Computed values

r2SCAN gives Sc4CPSe2 (space group P2/m) (remark: metallic, and in good metals electrons carry most of the heat) a Pugh's ratio B/G of 1.41, a P-wave velocity V_P of 6.85 km s⁻¹, a transverse sound velocity of 4.13 km s⁻¹, a Debye velocity of 4.57 km s⁻¹, a Debye temperature θ_D of 519 K and a minimum phonon thermal conductivity of 1.2 W/m-K. r2SCAN predicts that Rb3K2IO6 (space group C2/m) has a Pugh's ratio B/G of 2.15, a P-wave velocity V_P of 3.95 km s⁻¹, a transverse sound velocity of 2.11 km s⁻¹, a Debye velocity of 2.36 km s⁻¹, a Debye temperature θ_D of 266 K and a minimum phonon thermal conductivity of 0.65 W/m-K. r2SCAN predicts that Zr3GeC2 (space group P63/mmc) (remark: metallic, and in good metals electrons carry most of the heat) has a Pugh's ratio B/G of 1.48, a P-wave velocity V_P of 7.00 km s⁻¹, a transverse sound velocity of 4.18 km s⁻¹, a Debye velocity of 4.62 km s⁻¹, a Debye temperature θ_D of 553 K and a minimum phonon thermal conductivity of 1.4 W/m-K. r2SCAN predicts that Hf8CN4 (space group R-3m) (remark: metallic, and in good metals electrons carry most of the heat) has a Pugh's ratio B/G of 1.97, a P-wave velocity V_P of 5.09 km s⁻¹, a transverse sound velocity of 2.80 km s⁻¹, a Debye velocity of 3.12 km s⁻¹, a Debye temperature θ_D of 382 K and a minimum phonon thermal conductivity of 1.0 W/m-K. r²SCAN+rVV10 gives MgAl2Te4 (space group R-3m) a Pugh's ratio B/G of 1.80, a P-wave velocity V_P of 3.36 km s⁻¹, a transverse sound velocity of 1.89 km s⁻¹, a Debye velocity of 2.11 km s⁻¹, a Debye temperature θ_D of 200 K and a minimum phonon thermal conductivity of 0.40 W/m-K. r²SCAN+rVV10 gives Zn3MnTe4 (space group P-43m) a Pugh's ratio B/G of 2.40, a P-wave velocity V_P of 3.74 km s⁻¹, a transverse sound velocity of 1.94 km s⁻¹, a Debye velocity of 2.17 km s⁻¹, a Debye temperature θ_D of 210 K and a minimum phonon thermal conductivity of 0.45 W/m-K. r²SCAN+rVV10 gives C8H18MnN16O6 (space group P-1) a Pugh's ratio B/G of 2.36, a P-wave velocity V_P of 4.77 km s⁻¹, a transverse sound velocity of 2.48 km s⁻¹, a Debye velocity of 2.77 km s⁻¹, a Debye temperature θ_D of 393 K and a minimum phonon thermal conductivity of 1.2 W/m-K. r2SCAN predicts that Mg5CuGa2 (space group P63/mmc) (remark: metallic, and in good metals electrons carry most of the heat) has a Pugh's ratio B/G of 1.67, a P-wave velocity V_P of 5.38 km s⁻¹, a transverse sound velocity of 3.11 km s⁻¹, a Debye velocity of 3.45 km s⁻¹, a Debye temperature θ_D of 382 K and a minimum phonon thermal conductivity of 0.89 W/m-K. In the lab, LiTaO3 (R3c) shows a longitudinal speed of sound of 6.19 km/s and a Debye temperature of 452 K (diffraction, tantalum-rich crystal, X-ray Debye-Waller factor). In the lab, LiTaO3 (trigonal, R3c) shows a transverse speed of sound of 3.514 km/s (298 K, Hill average of measured adiabatic single-crystal elastic constants). r2SCAN gives LiTaO3 (space group R3m) a Pugh's ratio B/G of 3.10, a P-wave velocity V_P of 6.19 km s⁻¹, a transverse sound velocity of 2.94 km s⁻¹, a Debye velocity of 3.31 km s⁻¹, a Debye temperature θ_D of 427 K and a minimum phonon thermal conductivity of 1.3 W/m-K. r2SCAN gives SrMg2Sn2O7 (space group I4/mmm) a Pugh's ratio B/G of 1.71, a P-wave velocity V_P of 7.07 km s⁻¹, a transverse sound velocity of 4.06 km s⁻¹, a Debye velocity of 4.51 km s⁻¹, a Debye temperature θ_D of 585 K and a minimum phonon thermal conductivity of 1.6 W/m-K. r²SCAN+rVV10 predicts that Ca(NH3)(H5BN)2 (space group P2_1/c) has a Pugh's ratio B/G of 2.23, a P-wave velocity V_P of 4.60 km s⁻¹, a transverse sound velocity of 2.44 km s⁻¹, a Debye velocity of 2.72 km s⁻¹, a Debye temperature θ_D of 402 K and a minimum phonon thermal conductivity of 1.3 W/m-K. r2SCAN predicts that VMo2Al (space group Ama2) (remark: metallic, and in good metals electrons carry most of the heat) has a Pugh's ratio B/G of 1.89, a P-wave velocity V_P of 6.95 km s⁻¹, a transverse sound velocity of 3.87 km s⁻¹, a Debye velocity of 4.31 km s⁻¹, a Debye temperature θ_D of 525 K and a minimum phonon thermal conductivity of 1.4 W/m-K. r2SCAN predicts that ErVO4 (space group I4_1/a) has a Pugh's ratio B/G of 2.44, a P-wave velocity V_P of 6.13 km s⁻¹, a transverse sound velocity of 3.16 km s⁻¹, a Debye velocity of 3.54 km s⁻¹, a Debye temperature θ_D of 467 K and a minimum phonon thermal conductivity of 1.4 W/m-K. r²SCAN+U predicts that CrV3O8 (space group Cm) has a Pugh's ratio B/G of 2.33, a P-wave velocity V_P of 8.18 km s⁻¹, a transverse sound velocity of 4.28 km s⁻¹, a Debye velocity of 4.79 km s⁻¹, a Debye temperature θ_D of 634 K and a minimum phonon thermal conductivity of 1.8 W/m-K. r2SCAN predicts that LaGaAl2 (space group Cmcm) (remark: metallic, and in good metals electrons carry most of the heat) has a Pugh's ratio B/G of 1.55, a P-wave velocity V_P of 5.02 km s⁻¹, a transverse sound velocity of 2.96 km s⁻¹, a Debye velocity of 3.28 km s⁻¹, a Debye temperature θ_D of 348 K and a minimum phonon thermal conductivity of 0.77 W/m-K. r²SCAN+U predicts that GeMoO4 (space group I4_1md) has a Pugh's ratio B/G of 2.23, a P-wave velocity V_P of 8.00 km s⁻¹, a transverse sound velocity of 4.24 km s⁻¹, a Debye velocity of 4.74 km s⁻¹, a Debye temperature θ_D of 645 K and a minimum phonon thermal conductivity of 1.9 W/m-K. r²SCAN+rVV10 predicts that Y2TeS2 (space group P-3m1) has a Pugh's ratio B/G of 2.56, a P-wave velocity V_P of 4.69 km s⁻¹, a transverse sound velocity of 2.38 km s⁻¹, a Debye velocity of 2.67 km s⁻¹, a Debye temperature θ_D of 267 K and a minimum phonon thermal conductivity of 0.59 W/m-K. r2SCAN gives CsKMo3O10 (space group P-1) a Pugh's ratio B/G of 2.06, a P-wave velocity V_P of 3.02 km s⁻¹, a transverse sound velocity of 1.64 km s⁻¹, a Debye velocity of 1.83 km s⁻¹, a Debye temperature θ_D of 212 K and a minimum phonon thermal conductivity of 0.53 W/m-K. r2SCAN predicts that Sc2CrSi2 (space group C2/m) (remark: metallic, and in good metals electrons carry most of the heat) has a Pugh's ratio B/G of 1.48, a P-wave velocity V_P of 7.15 km s⁻¹, a transverse sound velocity of 4.26 km s⁻¹, a Debye velocity of 4.72 km s⁻¹, a Debye temperature θ_D of 541 K and a minimum phonon thermal conductivity of 1.3 W/m-K. r2SCAN gives Y3Rh8Pt (space group R-3m) (remark: metallic, and in good metals electrons carry most of the heat) a Pugh's ratio B/G of 2.77, a P-wave velocity V_P of 5.11 km s⁻¹, a transverse sound velocity of 2.52 km s⁻¹, a Debye velocity of 2.83 km s⁻¹, a Debye temperature θ_D of 326 K and a minimum phonon thermal conductivity of 0.85 W/m-K. r2SCAN gives Hf4FeCo (space group I422) (remark: metallic, and in good metals electrons carry most of the heat) a Pugh's ratio B/G of 3.23, a P-wave velocity V_P of 3.78 km s⁻¹, a transverse sound velocity of 1.77 km s⁻¹, a Debye velocity of 1.99 km s⁻¹, a Debye temperature θ_D of 226 K and a minimum phonon thermal conductivity of 0.59 W/m-K. r²SCAN+rVV10 predicts that CaSe2 (space group Pa-3) has a Pugh's ratio B/G of 2.94, a P-wave velocity V_P of 4.01 km s⁻¹, a transverse sound velocity of 1.94 km s⁻¹, a Debye velocity of 2.18 km s⁻¹, a Debye temperature θ_D of 214 K and a minimum phonon thermal conductivity of 0.48 W/m-K. r²SCAN+rVV10 gives GaTiSe3 (space group Pnma) a Pugh's ratio B/G of 1.99, a P-wave velocity V_P of 3.40 km s⁻¹, a transverse sound velocity of 1.86 km s⁻¹, a Debye velocity of 2.08 km s⁻¹, a Debye temperature θ_D of 214 K and a minimum phonon thermal conductivity of 0.47 W/m-K. r2SCAN predicts that LaNiIn2 (space group Cmcm) (remark: metallic, and in good metals electrons carry most of the heat) has a Pugh's ratio B/G of 2.54, a P-wave velocity V_P of 3.75 km s⁻¹, a transverse sound velocity of 1.91 km s⁻¹, a Debye velocity of 2.14 km s⁻¹, a Debye temperature θ_D of 225 K and a minimum phonon thermal conductivity of 0.53 W/m-K. r²SCAN+rVV10 predicts that PdC10N2H10Cl2 (space group P-1) has a Pugh's ratio B/G of 2.57, a P-wave velocity V_P of 3.16 km s⁻¹, a transverse sound velocity of 1.60 km s⁻¹, a Debye velocity of 1.79 km s⁻¹, a Debye temperature θ_D of 241 K and a minimum phonon thermal conductivity of 0.72 W/m-K. r²SCAN+rVV10 predicts that GaSiTe3 (space group P-31m) has a Pugh's ratio B/G of 1.82, a P-wave velocity V_P of 3.07 km s⁻¹, a transverse sound velocity of 1.73 km s⁻¹, a Debye velocity of 1.92 km s⁻¹, a Debye temperature θ_D of 186 K and a minimum phonon thermal conductivity of 0.38 W/m-K. r2SCAN predicts that BaMgAu2In (space group I-4m2) (remark: metallic, and in good metals electrons carry most of the heat) has a Pugh's ratio B/G of 3.48, a P-wave velocity V_P of 3.00 km s⁻¹, a transverse sound velocity of 1.37 km s⁻¹, a Debye velocity of 1.54 km s⁻¹, a Debye temperature θ_D of 156 K and a minimum phonon thermal conductivity of 0.37 W/m-K. r2SCAN gives Ba2IrNbO6 (space group Fm-3m) a Pugh's ratio B/G of 2.00, a P-wave velocity V_P of 6.16 km s⁻¹, a transverse sound velocity of 3.37 km s⁻¹, a Debye velocity of 3.76 km s⁻¹, a Debye temperature θ_D of 472 K and a minimum phonon thermal conductivity of 1.3 W/m-K. r2SCAN predicts that Mo2Pd8Cu (space group C2/m) (remark: metallic, and in good metals electrons carry most of the heat) has a Pugh's ratio B/G of 2.65, a P-wave velocity V_P of 5.12 km s⁻¹, a transverse sound velocity of 2.57 km s⁻¹, a Debye velocity of 2.88 km s⁻¹, a Debye temperature θ_D of 350 K and a minimum phonon thermal conductivity of 0.95 W/m-K. r2SCAN gives Ta4Nb5Au (space group P4/mmm) (remark: metallic, and in good metals electrons carry most of the heat) a Pugh's ratio B/G of 4.12, a P-wave velocity V_P of 4.43 km s⁻¹, a transverse sound velocity of 1.90 km s⁻¹, a Debye velocity of 2.14 km s⁻¹, a Debye temperature θ_D of 244 K and a minimum phonon thermal conductivity of 0.67 W/m-K. r2SCAN gives CaScSn (space group P4/nmm) (remark: metallic, and in good metals electrons carry most of the heat) a Pugh's ratio B/G of 1.51, a P-wave velocity V_P of 4.73 km s⁻¹, a transverse sound velocity of 2.81 km s⁻¹, a Debye velocity of 3.11 km s⁻¹, a Debye temperature θ_D of 303 K and a minimum phonon thermal conductivity of 0.62 W/m-K. r²SCAN+rVV10 predicts that AsP5 (space group Cm) has a Pugh's ratio B/G of 1.26, a P-wave velocity V_P of 4.65 km s⁻¹, a transverse sound velocity of 2.89 km s⁻¹, a Debye velocity of 3.19 km s⁻¹, a Debye temperature θ_D of 345 K and a minimum phonon thermal conductivity of 0.77 W/m-K.